Calculated properties

Compound	Symmetry	Case	Functional	Remark	Result
silicon (001) (clean, 2x1 reconstruction)	-	band of the bend of SiH bonded to two Si and Sn (the lower in wavenumber of 2 such; one mode per cell) at the reacting site after the step SiH4(g) → SiH3* + H* (at the two atoms of one dimer (bare Si and bare Sn)), cell covering 2.4 square nanometres	r2SCAN+rVV10	not checked against measurements; the product may have lower forms	infrared intensity (per cell, field normal to the surface) 0.3 km/mol
gaseous Nb(NMe2)	-	name: (dimethylamido)niobium	binary-encounter-Bethe (BEB) theory on G0W0 levels//ωB97X-D3(BJ)	not checked against measurements	peak total electron-impact ionization cross section 16.8 Å²; electron energy at the peak of the ionization cross section 62 eV
cubic aluminum arsenide	-	tellurium–hydrogen defect pair (Te_As–H_i), ground-state configuration in each charge state	r2SCAN	not checked against measurements	isotropic principal value of the elastic dipole (positive if it expands the crystal) (charge 0) 5.9 eV
clean AlN(10-10)	-	reaction AsH3(g) → AsH2* + H* (dissociative adsorption; AsH2 goes to the Al atom and H to the N atom) at two bonded surface atoms (bare Al and bare N), 1.23 nm² cell	HSE06-D3(BJ)//r2SCAN+rVV10	r2SCAN+rVV10 missed its lab check on barriers	activation barrier (from the adsorbed state) 0.85 eV; transition-state energy (relative to the separated reactants) -0.30 eV; reverse barrier 2.17 eV
interstitial hydrogen in the subsurface region of stepped Rh(211)	-	1.4 × 10¹⁴ H atoms/cm², most stable position in the 2.15–4.3 Å depth range	BEEF-vdW on rescaled rev-vdW-DF2 geometries	-	absorption energy (H taken from gaseous ½ H2, negative if exothermic) 0.46 eV
diniobium nitride	P-31m	zinc interstitial	PBEsol on r2SCAN geometries	not checked against measurements; it pushes an atom of N off its site	solution energy (against bulk Zn) 4.69 eV
an extra Ar atom in amorphous WSi2	-	in one cell, at the highest saddle of the easiest endless path, with nearby atoms W 2.53, Si 2.72, Si 2.76, W 2.78 Å away, without zero-point energy	r2SCAN	not checked against measurements; a site's energy may be too low, if the glass itself settled; a most stable site has a host atom moved to another place, and a lower one may have been missed; for H in metallic glasses such barriers are mostly above the measured ones; a learned potential made the glass	activation energy of diffusion 4.23 eV
wurtzite beryllium oxide	-	iron substitutional on beryllium, Δμi = 0 for all elements, relative to the elemental phases	HSE06	a hybrid suits this metal reservoir poorly; not checked against measurements	formation energy with Fermi level at valence band top (charge -2) 19.80 eV; formation energy with Fermi level at valence band top (charge -3) 29.15 eV
hydroxylated (0001) slab of wurtzite ZnO (bridging OH: 5.6 nm⁻²)	-	O atom (in C2H3O2; bonded to C, and to Zn of the surface; one of 2 alike) of the adsorbed product of the step OH* + AcOH → OAc* + H2O, surface coverage 0.92 nm⁻²	HSE06 ΔSCF on r2SCAN+rVV10 geometries	the slab has an unscreened polarization field; the slab's own field lowers the top's lines by roughly 0.2 eV against the substrate's; the product may have lower forms	core-level O 1s binding energy (from the vacuum level of the adsorbate-free surface, calibrated to one measured line) 535.03 eV; core-level O 1s binding-energy shift (relative to the substrate's own line) 1.92 eV
amorphous In-Zn oxide (In:Zn = 2:1)	-	O atom (neighbours In at 2.07 Å (which has 6 O), In at 2.17 Å (6 O), In at 2.18 Å (5 O), In at 2.30 Å (5 O); 3.93 Å from the defect) at an O vacancy holding one H (charge -1; as H on metal; the missing O was bonded to 4 In; nearest metals In at 2.0 Å, In at 2.2 Å, In at 2.3 Å, In at 2.6 Å and Zn at 3.5 Å)	LAK ΔSCF on r2SCAN geometries	not checked against measurements; a learned potential made the glass; it may ionize in a larger cell; metals trap two of the electrons, and in HSE06 such forms are almost never as stable as charge +1; without the cell's charged background, about 0.2 eV higher per unit of positive charge	core-level O 1s binding-energy shift (relative to its element's mean in the defect-free film) -0.03 eV
c-boron nitride	-	carbon–vacancy defect pair (C_N–Va_B), net charge -1, electron spin 1/2, roughly Cs local symmetry	HSE06	-	net spin on all the B atoms -0.02 electrons; net spin on all the C atoms -0.02 electrons; net spin on all the N atoms 1.04 electrons
h-La2O3(0001), bare	-	etch step ClF3(g) → ClF2 (on 3 La) + F (on 3 La), with the surface's La-O, La-O, La-O and O-O formed, and La-O parted (ClF3 breaking its Cl-F bond), computational cell spanning 1.20 nm² in the surface plane	r2SCAN+rVV10	other bonds change too	zero-point correction to the reaction energy (from the separated reactants to the product) 0.04 eV
ZrN	Fm-3m	interstitial S, most stable site, S takes a site of N and pushes that atom out, S next to 6 Zr, host N displaced off the lattice sites	r2SCAN	-	Bader charge of S -1.56 e; Bader volume of S 18.1 Å³
neutral aqueous hydrolysis of Si(OH)3-F at the Si–F bond	-	in neat water with 4 additional explicit waters, associative route	DLPNO-CCSD(T)/CBS//B3LYP-D4 plus ωB97M-V/SMD solvation	this method missed its lab check; the change with temperature is unreliable	log10 of the Eyring rate per bond in s⁻¹ (80 °C, in pure water) -2.0; log10 of the Eyring rate per bond in s⁻¹ (160 °C, in pure water) -1.3
gaseous Re(SiHCl2)Cl4	-	-	ωB97M-V//ωB97X-D3(BJ)	-	ground-state spin multiplicity 3
B-precovered Ir(211) (3.7 B per nm²) with adsorbed IrF6	-	1.09 nm² of surface per periodic cell	rev-vdW-DF2	-	net Bader charge on the adsorbate -1.83 e; work function change on adsorption 1.38 eV; highest harmonic wavenumber of the adsorbate 639 cm-1